Calculated properties

r2SCAN predicts that a Ga vacancy near the interface of amorphous HfO2 on amorphous InGaZnO4 (1.0 Å into the amorphous InGaZnO4 from interface 1) (remark: one site in one model; one charge is only metastable; the glass itself may hold the carrier; the defect moves or rebonds away from this site; includes a wider rearrangement of the stack; the same calculation in HSE06 missed its lab check) has a (-1/-2) charge transition level above the VBM of amorphous InGaZnO4 of 2.18 eV and a (-1/-3) charge transition level above the VBM of amorphous InGaZnO4 of 1.67 eV.